Calculated properties

Formula  Symmetry  Functional  Result
zircon scandium vanadate  -  r2SCAN  principal component of the electric field gradient at the scandium site 4.46 ×10²¹ V/m²; electric field gradient asymmetry η at the scandium nucleus 0.00; Sc quadrupolar coupling constant CQ (absolute value) 23.7 MHz; max. NQR freq. (Sc) 5.08 MHz; principal component of the electric field gradient at the vanadium site -3.26 ×10²¹ V/m²; electric field gradient asymmetry η at the vanadium nucleus 0.00
CoK2O3  Cmcm  r²SCAN+U  principal component of the electric field gradient at the potassium site -2.12 ×10²¹ V/m²; electric field gradient asymmetry η at the potassium nucleus 0.10; K quadrupolar coupling constant CQ (absolute value) 3.08 MHz; max. NQR freq. (K) 1.55 MHz; principal component of the electric field gradient at the cobalt site 7.16 ×10²¹ V/m²; electric field gradient asymmetry η at the cobalt nucleus 0.16
Mg4CaSi2  P4_2/mnm  r2SCAN  principal component of the electric field gradient at the calcium site 0.61 ×10²¹ V/m²; electric field gradient asymmetry η at the calcium nucleus 0.21; Ca quadrupolar coupling constant CQ (absolute value) 0.606 MHz; max. NQR freq. (Ca) 0.129 MHz; principal component of the electric field gradient at the magnesium site 0.75 ×10²¹ V/m²; electric field gradient asymmetry η at the magnesium nucleus 0.92
CrIn2SbO8  Cmmm  r²SCAN+U  principal component of the electric field gradient at the indium site 1.30 ×10²¹ V/m²; electric field gradient asymmetry η at the indium nucleus 0.23; In quadrupolar coupling constant CQ (absolute value) 24.3 MHz; max. NQR freq. (In) 4.03 MHz; principal component of the electric field gradient at the chromium site 1.48 ×10²¹ V/m²; electric field gradient asymmetry η at the chromium nucleus 0.12